With HSE06 hybrid DFT, we obtain for the aluminum–silicon complex (Al_Si–Si_N) in β-trisilicon tetranitride (3-coordinate N site, mean N–Si bond length 1.73 Å, spin-only moments 0 μB (charge +2) and 1 μB (charge +1)) (remark: it has rearranged away from the named sites; one charge is never the lowest (negative U); such values missed their lab check) a structural relaxation energy of the q = +2 state from the atomic positions of the q = +1 state of 1.71 eV, a HR factor, q = +2, starting at the q = +1 geometry of 40, an effective mode energy in charge state +2, one-dimensional +2/+1 configuration coordinate of 39 meV, a structural relaxation energy of the q = +1 state from the atomic positions of the q = +2 state of 1.55 eV, a HR factor, q = +1, starting at the q = +2 geometry of 50 and an effective mode energy in charge state +1, one-dimensional +2/+1 configuration coordinate of 28 meV.

Calculations on oxygen substituting for nitrogen (O_N) in aluminium nitride (AlN) (total spin moment of 1 μB in the 0 charge state and 0 μB in the -1 charge state) with HISS (remark: one charge is never the lowest (negative U); such values missed their lab check) yield a structural relaxation energy of the q = 0 state from the atomic positions of the q = -1 state of 1.59 eV and a structural relaxation energy of the q = -1 state from the atomic positions of the q = 0 state of 1.53 eV.

With r2SCAN meta-GGA, we obtain for Ru on Sn's site in rutile SnO2 (P42/mnm) (net spin 3 μB at charge +1 and 2 μB at charge 0) (remark: such values missed their lab check) a structural relaxation energy of the q = +1 state from the atomic positions of the q = 0 state of 0.61 eV, a HR factor, q = +1, starting at the q = 0 geometry of 12, an effective mode energy in charge state +1, one-dimensional +1/0 configuration coordinate of 38 meV, a structural relaxation energy of the q = 0 state from the atomic positions of the q = +1 state of 0.62 eV, a HR factor, q = 0, starting at the q = +1 geometry of 12 and an effective mode energy in charge state 0, one-dimensional +1/0 configuration coordinate of 39 meV.

Calculations on N on O's site next to a vacancy of Zn in wurtzite ZnO (P63mc) (net spin 1 μB at charge 0 and 2 μB at charge -1, in a metastable form at charge 0) with DD-r²SCAN (remark: one charge is never the lowest (negative U); may be a broken-symmetry spin state; such values missed their lab check) yield a structural relaxation energy of the q = 0 state from the atomic positions of the q = -1 state of 0.76 eV, a HR factor, q = 0, starting at the q = -1 geometry of 25, an effective mode energy in charge state 0, one-dimensional 0/-1 configuration coordinate of 26 meV, a structural relaxation energy of the q = -1 state from the atomic positions of the q = 0 state of 0.98 eV, a HR factor, q = -1, starting at the q = 0 geometry of 27 and an effective mode energy in charge state -1, one-dimensional 0/-1 configuration coordinate of 32 meV.

With HSE06 hybrid DFT, we obtain for the nitrogen interstitial (N_i) in c-indium sesquioxide (total magnetic moment 1 μB for q = +4 and 0 μB for q = +3, metastable configuration at q = +3) (remark: the same atoms are lower as another defect; from an extrapolated curve; such values missed their lab check) a structural relaxation energy of the q = +4 state from the atomic positions of the q = +3 state of 1.55 eV and a HR factor, q = +4, starting at the q = +3 geometry of 46.

Calculations on antimony substituting for lanthanum (Sb_La) in hexagonal lanthanum(III) oxide (total magnetic moment 0 μB for q = +2 and 1 μB for q = +1, metastable configuration at q = +1) with HSE06 hybrid DFT (remark: one charge is never the lowest (negative U); such values missed their lab check) yield a structural relaxation energy of the q = +2 state from the atomic positions of the q = +1 state of 2.52 eV and a structural relaxation energy of the q = +1 state from the atomic positions of the q = +2 state of 1.56 eV.

Calculations on the carbon–vacancy complex (C_Si–V_O) in alpha-quartz silicon dioxide (total magnetic moment 1 μB for q = +1 and 0 μB for q = 0, metastable configuration at q = +1) with r2SCAN meta-GGA (remark: one charge is never the lowest (negative U); from an extrapolated curve; such values missed their lab check) yield a structural relaxation energy of the q = +1 state from the atomic positions of the q = 0 state of 2.99 eV.

With HISS, we obtain for zinc substituting for yttrium (Zn_Y) in cubic yttrium(III) oxide (Ia-3) (6-coordinate Y site, mean Y–O bond length 2.28 Å, spin-only moments 1 μB (charge -2) and 0 μB (charge -3)) (remark: it has rearranged away from the named sites; one charge is never the lowest (negative U); such values missed their lab check) a structural relaxation energy of the q = -2 state from the atomic positions of the q = -3 state of 1.56 eV, a HR factor, q = -2, starting at the q = -3 geometry of 40, an effective mode energy in charge state -2, one-dimensional -2/-3 configuration coordinate of 35 meV, a structural relaxation energy of the q = -3 state from the atomic positions of the q = -2 state of 1.41 eV, a HR factor, q = -3, starting at the q = -2 geometry of 44 and an effective mode energy in charge state -3, one-dimensional -2/-3 configuration coordinate of 28 meV.

Calculations on the nitrogen–oxygen complex (N_C–O_C) in 4H-carborundum (P63mc) (hexagonal and quasi-cubic C sites, net spin 0 μB at charge +1 and 1 μB at charge 0, metastable configuration at charge +1) with r2SCAN meta-GGA (remark: one charge is never the lowest (negative U); from an extrapolated curve; such values missed their lab check) yield a structural relaxation energy of the q = 0 state from the atomic positions of the q = +1 state of 0.71 eV and a HR factor, q = 0, starting at the q = +1 geometry of 19.

Calculations on carbon substituting for nitrogen (C_N) in sinoite (disilicon dinitride oxide) (total spin moment of 1 μB in the 0 charge state and 0 μB in the -1 charge state) with HISS (remark: such values missed their lab check) yield a structural relaxation energy of the q = 0 state from the atomic positions of the q = -1 state of 1.02 eV, a HR factor, q = 0, starting at the q = -1 geometry of 13, an effective mode energy in charge state 0, one-dimensional 0/-1 configuration coordinate of 69 meV, a structural relaxation energy of the q = -1 state from the atomic positions of the q = 0 state of 1.02 eV, a HR factor, q = -1, starting at the q = 0 geometry of 13 and an effective mode energy in charge state -1, one-dimensional 0/-1 configuration coordinate of 72 meV.

Calculations on vanadium substituting for zirconium in monoclinic zirconium oxide (total spin moment of 1 μB in the +2 charge state and 0 μB in the +1 charge state) with HSE06 hybrid DFT (remark: the same atoms are lower as another defect; from an extrapolated curve; such values missed their lab check) yield a structural relaxation energy of the q = +2 state from the atomic positions of the q = +1 state of 1.04 eV and a HR factor, q = +2, starting at the q = +1 geometry of 26.

With HSE06 hybrid DFT, we obtain for the aluminum–vacancy complex (Al_Hf–V_O) in baddeleyite-type hafnium dioxide (4-coordinate O site, mean O–Hf bond length 2.20 Å, spin-only moments 0 μB (charge -1) and 1 μB (charge -2)) (remark: the pair isn't bound at some charges; from an extrapolated curve; such values missed their lab check) a structural relaxation energy of the q = -2 state from the atomic positions of the q = -1 state of 0.68 eV and a HR factor, q = -2, starting at the q = -1 geometry of 18.